Calculations on the ligand transfer F* + AlCl2(CH3) → Cl* + AlFCl(CH3), which hands Cl to a top Si atom (originally bonded to 3 O and 1 F) on a-SiO2 with an areal fluorine density of 4.1×10¹⁴ cm⁻² (1.45 nm² supercell) with transition-state theory on r²SCAN+rVV10 (remark: this method missed its lab check on barriers; a higher saddle may lie on the way; one patch of a glass that a learned potential made; the products lie above the transition state; the surface is metastable, as it has a lower form) yield a common logarithm of the reaction frequency per free site in s⁻¹ at 150 °C, gas supplied at 1 Torr of -2.5, a common logarithm of the reaction frequency per free site in s⁻¹ at 250 °C, gas supplied at 1 Torr of -2.0, a common logarithm of the reaction frequency per free site in s⁻¹ at 350 °C, gas supplied at 1 Torr of -1.6, a log10 of the rate constant (s⁻¹) from the adsorbed state at 150 °C of 0.2, a log10 of the rate constant (s⁻¹) from the adsorbed state at 250 °C of 2.5 and a log10 of the rate constant (s⁻¹) from the adsorbed state at 350 °C of 4.0.
Calculations on the recoil ejection of AlBr from the surface of initially bare Al(111), then modified (added Br: 3.6 per nm²) (kick along the outward normal to the group AlBr as a whole with ligands that it shared with its neighbours, which has 9 Al-Al and 1 Br-Al bonds to the surface and whose Al lies 2.66 Å below the highest atom, 0.83 nm² cell at 0 K) with r²SCAN molecular dynamics (remark: not checked against measurements) yield an estimated asymptotic outward kinetic energy of AlBr for an initial recoil energy of 3.212 eV of 0.10 eV, an estimated asymptotic outward kinetic energy of AlBr for an initial recoil energy of 3.334 eV of 0.17 eV, an estimated asymptotic outward kinetic energy of AlBr for an initial recoil energy of 3.552 eV of 0.29 eV and an estimated asymptotic outward kinetic energy of AlBr for an initial recoil energy of 4.107 eV of 0.83 eV.
Calculations on a Si dangling bond (backed by three N) with Al in place of the Si near the interface of SiO2 on Si3N4 (2.0 Å into the amorphous Si3N4 from interface 1) with TASK (remark: one site in one model; one charge is only metastable; the glass itself may hold the carrier; includes a wider rearrangement of the stack; involves a charge at which the stack's own anions bond to each other; the same calculation in HSE06 missed its lab check) yield a (+2/+1) charge transition level above the a-Si3N4 VBM of -0.05 eV and a (+2/0) charge transition level above the a-Si3N4 VBM of -0.28 eV.
Calculations on Ga-substituted ZnTe (F-43m, 1.56% Ga occupancy on the Zn site, 2.8×10²⁰ cm⁻³) (ordered neutral dopants, r2SCAN+rVV10 lattice parameters of the pristine host, spin-orbit coupling neglected) with DFT-r2SCAN (remark: not checked against measurements; its carriers are neither clearly free nor bound) yield a calculated ε̄_s(maj) − EV of the in-gap Ga s level, majority spin of 1.57 eV, a calculated bottom of the majority-spin gallium s level in the gap above the valence band edge of 1.32 eV, a calculated top of the majority-spin-channel Ga s defect band in the gap, referenced to the VBM of 1.63 eV, an electron filling of the spin-majority Ga s-derived gap level of 97 % and a fraction on the gallium atom of the majority-spin Ga s level in the gap of 30 %.
With DFT-HSE06, we obtain for the point defect Mn_Zr in baddeleyite (ZrO2) (spin state with total moment 3 μB for defect charge 0 and 4 μB for defect charge -1) (remark: such barriers missed their lab check, and real ones can be far lower) a Marcus barrier height for electron trapping at the defect with charge 0 of 0.84 eV.
Calculations on Rh (Fm-3m) (tensile axis ∥ [211], all other σij = 0) with DFT-r2SCAN (remark: not checked against measurements; run without spin, though a magnetic state lies lower at the highest stress; approximate; only a few wavevectors were tested) yield a Cauchy stress at the first lattice instability (soft-phonon type) of 24.1 GPa and a tensile engineering strain at first instability of 7.9 %.
Calculations on a surface Hf atom (bonded to 5 O, and to C of the adsorbate; 1.6 Å below the adsorbate-free surface's top heavy atom) beside intact adsorbed C2H2 on hydroxylated (-111) surface of monoclinic HfO2 with 2.3 terminal and 2.3 bridging OH groups per nm² (surface coverage 0.76 nm⁻²) with r²SCAN+rVV10 (remark: a bond of the surface opens) yield a length of the shortest hafnium–oxygen bond of 2.07 Å, a distance from Hf to its farthest bonded O neighbor of 2.13 Å and a d(Hf–C_ads) of 2.27 Å.
With DFT-PBEsol, we obtain for the band of the symmetric C-H stretch of CH3 bonded to C (one mode per cell) at the reacting site after the step N-H* + Ru(EtCp)(dmpd) → N-Ru(EtCp)* + Hdmpd (dmpd = 2,4-dimethylpentadienyl) on β-Si3N4(0001) with 6.0 NH2/nm² and 6.0 NH/nm² (1.5 nm² surface cell) (remark: not checked against measurements; the product may have lower forms) an IR band intensity per simulation cell (electric field along the surface normal) of 0.2 km/mol.
With LAK on r²SCAN geometries, we obtain for an O atom (bonded to 3 Ga; 3.54 Å from the defect) at an O vacancy holding two H (charge 0; as two H on metals; the missing O was bonded to 3 Ga; nearest metals Ga at 1.7 Å, Ga at 1.9 Å, Ga at 2.3 Å, Ga at 3.3 Å and Ga at 3.4 Å) in amorphous Ga-Zn oxide (Ga:Zn = 5:1) (remark: such values missed their lab check; a learned potential made the glass) a C_Q(¹⁷O) of 4.23 MHz.
Calculations on the reaction Al(Me2amd)* + 2 F* → Al vacancy + AlF2(Me2amd)(g) (Me2amd = N,N'-dimethylacetamidinate) at a top Al atom (originally bonded to 6 F) on α-AlF3(01-12) at its sixfold site (1.92 nm² cell) with HSE06-D3(BJ)//r²SCAN+rVV10 (remark: not checked against measurements) yield a desorption energy (E_des) of the etch product of 5.74 eV.
With RPBE on r²SCAN geometries, we obtain for substitutional Se on the Pt site at the (111) intrinsic stacking fault in Pt (Fm-3m) (remark: not checked against measurements; a lower structure may be missing) a segregation energy at the site closest to the fault plane (negative = bound) of -0.219 eV.
With PBE0-D3(BJ)//ωB97X-D3(BJ), we obtain for the gas-phase abstraction Sc(Me-amd)3 + CH3 → Sc(CH3NC(CH3)NCH2)(Me-amd)2 + CH4 (Me-amd: N,N'-dimethylacetamidinate) (remark: the same calculation in ωB97M-V missed its lab check on transition metals' reaction enthalpies) an enthalpy of reaction at 298 K of -85.8 kJ/mol.